Crystal  Case  Functional  Remark  Result
bare AlN(10-10)  N atom (in C10H24N3W; bonded to 2 C and W, and to Al of the surface) of reacted W(NtBu)2(NMe2)2 (split into C10H24N3W (on Al and N) and C2H6N (on Al)), coverage 0.59 per nm²  r²SCAN+rVV10  other products may be lower  shortest bond length N-C 1.47 Å; longest bond length N-C 1.49 Å; bond length N-W 2.19 Å; bond length N-Al (to the surface) 1.96 Å; height above the adsorbate-free surface's top heavy atom 1.8 Å
hydroxylated wurtzite ZnO(10-10) slab with surface densities of 3.0 terminal OH, 3.0 bridging OH and 3.0 H2O per nm²  N atom (in C9H24HfN3; bonded to 2 C and Hf; one of 3 alike) of the adsorbed product of the step O-H* + Hf(NEtMe)4 → O-Hf(NEtMe)3* + HNEtMe, θ = 0.75 nm⁻²  r²SCAN+rVV10  the product may have lower forms  shortest bond length N-C 1.45 Å; longest bond length N-C 1.46 Å; bond length N-Hf 2.07 Å; height above the adsorbate-free surface's top heavy atom 2.3 Å
aminated m-HfO2(001) surface with bridging NH2 and bridging OH coverages of 3.8 and 3.8 nm⁻², respectively  N atom (bonded to 2 C and Hf; one of 3 alike) of intact adsorbed Hf(NMe2)4, θ = 0.95 nm⁻²  r²SCAN+rVV10  the surface is metastable, as it has a lower form; at best metastable, as a reacted form is lower  shortest bond length N-C 1.44 Å; longest bond length N-C 1.46 Å; bond length N-Hf 2.07 Å; height above the adsorbate-free surface's top heavy atom 3.1 Å
pristine C54 TiSi2(001)  N atom (bonded to 2 C and Si) of intact adsorbed SiH3(NiPr2), θ = 0.64 nm⁻²  r²SCAN+rVV10  the thin slab distorts; the surface is metastable, as it has a lower form; a bond of the surface opens  shortest bond length N-C 1.46 Å; longest bond length N-C 1.48 Å; bond length N-Si 1.74 Å; height above the adsorbate-free surface's top heavy atom 3.2 Å